Simulation summary

Q: What does ωB97M-V/SMD//B3LYP-D4 give for the aqueous cleavage of the Si-O bond of Si(OSi(OH)3)2(OH)-OSi(OH)3 (a cluster model of SiO2) by HF (microsolvated by 3 extra waters, 1 mol/L etchant, associative route) (remark: this method missed its lab check)?
A: The gas-phase electronic energy component of the Gibbs free energy of activation at 25 °C is -3.9 kJ/mol, the ΔΔG‡_solv (continuum model, 25 °C) is -9.3 kJ/mol, the ΔZPVE term in ΔG‡ (25 °C) is 13.2 kJ/mol, the thermal enthalpy contribution to the Gibbs free energy of activation at 25 °C is -4.7 kJ/mol and the entropic component of the activation free energy (−TΔS, 25 °C) is 65.8 kJ/mol.

Task: estimate the ωB97M-V/SMD//B3LYP-D4 result for the aqueous cleavage of the Si-Sn bond of Si(OH)3-SnH3 (a cluster model of SiGeSn) by HF (3 further explicit waters, etchant at 1 mol/L, associative path) (remark: this method missed its lab check).
Answer: gas-phase electronic energy component of the Gibbs free energy of activation at 25 °C -2.9 kJ/mol, ΔΔG‡_solv (continuum model, 25 °C) -4.2 kJ/mol, ΔZPVE term in ΔG‡ (25 °C) 8.8 kJ/mol, thermal enthalpy contribution to the Gibbs free energy of activation at 25 °C -0.9 kJ/mol and entropic component of the activation free energy (−TΔS, 25 °C) 52.2 kJ/mol

Q: What does ωB97M-V/SMD//B3LYP-D4 give for HF-induced Si–O bond rupture in the HSQ model compound SiH2(OH)–OSiH3 in aqueous media (microsolvated by 3 extra waters, 1 mol/L etchant, associative route) (remark: this method missed its lab check)?
A: The gas-phase electronic energy component of the Gibbs free energy of activation at 25 °C is 27.5 kJ/mol, the ΔΔG‡_solv (continuum model, 25 °C) is -37.2 kJ/mol, the ΔZPVE term in ΔG‡ (25 °C) is 4.7 kJ/mol, the thermal enthalpy contribution to the Gibbs free energy of activation at 25 °C is -2.7 kJ/mol and the entropic component of the activation free energy (−TΔS, 25 °C) is 54.9 kJ/mol.

Task: estimate the ωB97M-V/SMD//B3LYP-D4 result for the hydrolytic cleavage of the Si–H bond in SiHF2-H in liquid water (neat H₂O, associative path, 3 added explicit H₂O) (remark: this method missed its lab check).
Answer: gas-phase electronic energy component of the Gibbs free energy of activation at 25 °C 83.1 kJ/mol, ΔΔG‡_solv (continuum model, 25 °C) -54.4 kJ/mol, ΔZPVE term in ΔG‡ (25 °C) -3.1 kJ/mol, thermal enthalpy contribution to the Gibbs free energy of activation at 25 °C -1.3 kJ/mol and entropic component of the activation free energy (−TΔS, 25 °C) 41.9 kJ/mol

Q: What does ωB97M-V/SMD//B3LYP-D4 give for the Si-Si bond-breaking attack of H2F3⁻(aq) on the SiH(SiH3)2-SiH3 cluster model of silicon (microsolvated by 3 extra waters, 1 mol/L etchant, associative route) (remark: this method missed its lab check)?
A: The gas-phase electronic energy component of the Gibbs free energy of activation at 25 °C is 25.3 kJ/mol, the ΔΔG‡_solv (continuum model, 25 °C) is 36.1 kJ/mol, the ΔZPVE term in ΔG‡ (25 °C) is -3.8 kJ/mol, the thermal enthalpy contribution to the Gibbs free energy of activation at 25 °C is 1.0 kJ/mol and the entropic component of the activation free energy (−TΔS, 25 °C) is 52.6 kJ/mol.

Q: What does ωB97M-V/SMD//B3LYP-D4 give for the aqueous cleavage of the Nb-O bond of NbO(OH)2-ONbO(OH)2 (a cluster model of Nb2O5) by HCl (3 further explicit waters, etchant at 1 mol/L, its parts already together, a path on which the metal first binds the new group) (remark: this method missed its lab check; the metal has fewer neighbors than in many solids, so may react far more easily than its film; the metal may hold too few waters; ωB97M-V's barriers on metals are below measured ones; forms with a further bridge, which can be much lower, were left out)?
A: The gas-phase electronic energy component of the Gibbs free energy of activation at 25 °C is -15.9 kJ/mol, the ΔΔG‡_solv (continuum model, 25 °C) is 81.2 kJ/mol, the ΔZPVE term in ΔG‡ (25 °C) is -6.8 kJ/mol, the thermal enthalpy contribution to the Gibbs free energy of activation at 25 °C is -2.4 kJ/mol and the entropic component of the activation free energy (−TΔS, 25 °C) is 2.8 kJ/mol.

Task: estimate the ωB97M-V/SMD//B3LYP-D4 result for the aqueous cleavage of the Zr-O bond of Zr(OH)3-OZr(OH)3 (a cluster model of ZrO2) by HF with H3O⁺ (3 further explicit waters, etchant at 1 mol/L, its parts already together, a path on which the metal first binds the new group) (remark: this method missed its lab check; the metal has fewer neighbors than in many solids, so may react far more easily than its film; the metal may hold too few waters; ωB97M-V's barriers on metals are below measured ones; forms with a further bridge, which can be much lower, were left out).
Answer: gas-phase electronic energy component of the Gibbs free energy of activation at 25 °C 46.9 kJ/mol, ΔΔG‡_solv (continuum model, 25 °C) 12.0 kJ/mol, ΔZPVE term in ΔG‡ (25 °C) -6.2 kJ/mol, thermal enthalpy contribution to the Gibbs free energy of activation at 25 °C 0.5 kJ/mol and entropic component of the activation free energy (−TΔS, 25 °C) -3.3 kJ/mol

Task: estimate the ωB97M-V/SMD//B3LYP-D4 result for the aqueous cleavage of the Si-Si bond of SiH2(SiH3)-SiH3 (a cluster model of silicon) by NH3 (3 further explicit waters, etchant at 1 mol/L, direct path with no adduct) (remark: this method missed its lab check).
Answer: gas-phase electronic energy component of the Gibbs free energy of activation at 25 °C 113.0 kJ/mol, ΔΔG‡_solv (continuum model, 25 °C) -10.2 kJ/mol, ΔZPVE term in ΔG‡ (25 °C) -7.0 kJ/mol, thermal enthalpy contribution to the Gibbs free energy of activation at 25 °C -2.9 kJ/mol and entropic component of the activation free energy (−TΔS, 25 °C) 56.9 kJ/mol

Q: What does ωB97M-V/SMD//B3LYP-D4 give for the aqueous cleavage of the Si-O bond of Si(OH)-O at a corner of the cube Si8O12, whose other corners bear H (a cluster model of SiO2) by F⁻ (microsolvated by 3 extra waters, 1 mol/L etchant, associative route) (remark: this method missed its lab check; B3LYP-D4 and ωB97M-V disagree, so the saddle may be misplaced)?
A: The gas-phase electronic energy component of the Gibbs free energy of activation at 25 °C is 289.7 kJ/mol, the ΔΔG‡_solv (continuum model, 25 °C) is -155.7 kJ/mol, the ΔZPVE term in ΔG‡ (25 °C) is -7.6 kJ/mol, the thermal enthalpy contribution to the Gibbs free energy of activation at 25 °C is 2.0 kJ/mol and the entropic component of the activation free energy (−TΔS, 25 °C) is -6.2 kJ/mol.

Q: What does ωB97M-V/SMD//B3LYP-D4 give for the wet-etch step in which aqueous OH⁻ breaks the Si-O bond of the SiO2 cluster model Si(OH)3-OSiH3 (microsolvated by 3 extra waters, 1 mol/L etchant, associative route) (remark: this method missed its lab check)?
A: The gas-phase electronic energy component of the Gibbs free energy of activation at 25 °C is 28.3 kJ/mol, the ΔΔG‡_solv (continuum model, 25 °C) is 23.1 kJ/mol, the ΔZPVE term in ΔG‡ (25 °C) is -1.5 kJ/mol, the thermal enthalpy contribution to the Gibbs free energy of activation at 25 °C is -2.6 kJ/mol and the entropic component of the activation free energy (−TΔS, 25 °C) is 8.1 kJ/mol.

Task: estimate the ωB97M-V/SMD//B3LYP-D4 result for the aqueous oxidation of the In-As bond of In(OH)2(H2O)-AsH2 (a cluster model of InAs) by H2O2 (3 further explicit waters, etchant at 1 mol/L, multistep oxidation) (remark: this method missed its lab check; B3LYP-D4 and ωB97M-V disagree, so the saddle may be misplaced; probably too high, as this functional overestimates saddles with a long O-O bond; the metal has fewer neighbors than in many solids, so may react far more easily than its film; the metal may hold too few waters; ωB97M-V's barriers on metals are below measured ones).
Answer: gas-phase electronic energy component of the Gibbs free energy of activation at 25 °C 160.4 kJ/mol, ΔΔG‡_solv (continuum model, 25 °C) -23.5 kJ/mol, ΔZPVE term in ΔG‡ (25 °C) -9.8 kJ/mol, thermal enthalpy contribution to the Gibbs free energy of activation at 25 °C 2.5 kJ/mol and entropic component of the activation free energy (−TΔS, 25 °C) -4.0 kJ/mol

Q: What does ωB97M-V/SMD//B3LYP-D4 give for the aqueous cleavage of the Si-O bond of Si(OSi(OH)3)2(OH)-OSi(OH)3 (a cluster model of SiO2) by acid hydrolysis with H3O⁺ (microsolvated by 3 extra waters, 1 mol/L etchant, associative route) (remark: this method missed its lab check; probably too high, as the hydronium must stay beside the bond)?
A: The gas-phase electronic energy component of the Gibbs free energy of activation at 25 °C is -67.1 kJ/mol, the ΔΔG‡_solv (continuum model, 25 °C) is 80.1 kJ/mol, the ΔZPVE term in ΔG‡ (25 °C) is 12.7 kJ/mol, the thermal enthalpy contribution to the Gibbs free energy of activation at 25 °C is -6.9 kJ/mol and the entropic component of the activation free energy (−TΔS, 25 °C) is 74.1 kJ/mol.